rev-vdW-DF2 run on CH4 adsorbed on Ir(100) (remark: this method missed its lab check on binding energies) finished: harmonic Gibbs free energy of adsorption at 10 Pa and 200 °C = 0.65 eV, harmonic Gibbs free energy of adsorption at 10 Pa and 300 °C = 0.80 eV, harmonic Gibbs free energy of adsorption at 10 Pa and 400 °C = 0.95 eV
optB88-vdW//rev-vdW-DF2 run on Al(N(CH3)2)2(EtCp) adsorbed on Al-terminated Ni2Al3(10-11) (remark: the same calculation in rev-vdW-DF2 missed its lab check on binding energies; an adsorbate's ring lies on the surface, and has nearly left its metal) finished: harmonic Gibbs free energy of adsorption at 10 Pa and 200 °C = -1.71 eV, harmonic Gibbs free energy of adsorption at 10 Pa and 300 °C = -1.34 eV, harmonic Gibbs free energy of adsorption at 10 Pa and 400 °C = -0.97 eV
rev-vdW-DF2 run on Ti(C6H6)2 on the mixed silicon/titanium-terminated Ti5Si3 (0001) surface (remark: this method missed its lab check on binding energies) finished: harmonic Gibbs free energy of adsorption at 10 Pa and 200 °C = -1.15 eV, harmonic Gibbs free energy of adsorption at 10 Pa and 300 °C = -0.85 eV, harmonic Gibbs free energy of adsorption at 10 Pa and 400 °C = -0.55 eV
r²SCAN+rVV10//rev-vdW-DF2 run on AlH2Cp adsorbed on Al-terminated D023-ZrAl3(110) (remark: the same calculation in rev-vdW-DF2 missed its lab check on binding energies) finished: harmonic Gibbs free energy of adsorption at 10 Pa and 200 °C = -1.28 eV, harmonic Gibbs free energy of adsorption at 10 Pa and 300 °C = -1.00 eV, harmonic Gibbs free energy of adsorption at 10 Pa and 400 °C = -0.72 eV
optB88-vdW//rev-vdW-DF2 run on CH3CH2CH3/Pt(111) adsorption system (remark: the same calculation in rev-vdW-DF2 missed its lab check on binding energies) finished: harmonic Gibbs free energy of adsorption at 10 Pa and 200 °C = 0.56 eV, harmonic Gibbs free energy of adsorption at 10 Pa and 300 °C = 0.78 eV, harmonic Gibbs free energy of adsorption at 10 Pa and 400 °C = 0.99 eV
optB88-vdW//rev-vdW-DF2 run on SiH3CH3 adsorbed on Co/Si-terminated CoSi2(110) (remark: the same calculation in rev-vdW-DF2 missed its lab check on binding energies; some starts fell apart, so it may be short-lived) finished: harmonic Gibbs free energy of adsorption at 10 Pa and 200 °C = 0.66 eV, harmonic Gibbs free energy of adsorption at 10 Pa and 300 °C = 0.86 eV, harmonic Gibbs free energy of adsorption at 10 Pa and 400 °C = 1.06 eV
rev-vdW-DF2 run on CpH adsorbed on Al/Cu-terminated η2-CuAl(001) (axes b < c < a) (remark: this method missed its lab check on binding energies) finished: harmonic Gibbs free energy of adsorption at 10 Pa and 200 °C = -0.27 eV, harmonic Gibbs free energy of adsorption at 10 Pa and 300 °C = 0.01 eV, harmonic Gibbs free energy of adsorption at 10 Pa and 400 °C = 0.29 eV
r²SCAN+rVV10//rev-vdW-DF2 run on Hf(N(CH3)2)4 adsorbed on Si-terminated HfSi(210) (axes b < c < a) (remark: the same calculation in rev-vdW-DF2 missed its lab check on binding energies) finished: harmonic Gibbs free energy of adsorption at 10 Pa and 200 °C = -1.11 eV, harmonic Gibbs free energy of adsorption at 10 Pa and 300 °C = -0.71 eV, harmonic Gibbs free energy of adsorption at 10 Pa and 400 °C = -0.32 eV
optB88-vdW//rev-vdW-DF2 run on [Al(CH3CH(CH2)CH3)2(Me-amd)] adsorbed on a (110)-oriented NiAl substrate with a mixed Al/Ni terminating layer, Me-amd: N,N'-dimethylacetamidinate (remark: the same calculation in rev-vdW-DF2 missed its lab check on binding energies) finished: harmonic Gibbs free energy of adsorption at 10 Pa and 200 °C = 0.01 eV, harmonic Gibbs free energy of adsorption at 10 Pa and 300 °C = 0.35 eV
r²SCAN+rVV10//rev-vdW-DF2 run on Cu(acac)2 adsorbed on Al/Cu-terminated θ-CuAl2(101), acac: acetylacetonate (remark: the same calculation in rev-vdW-DF2 missed its lab check on binding energies; some starts fell apart, so it may be short-lived) finished: harmonic Gibbs free energy of adsorption at 10 Pa and 200 °C = -3.15 eV, harmonic Gibbs free energy of adsorption at 10 Pa and 300 °C = -2.85 eV, harmonic Gibbs free energy of adsorption at 10 Pa and 400 °C = -2.55 eV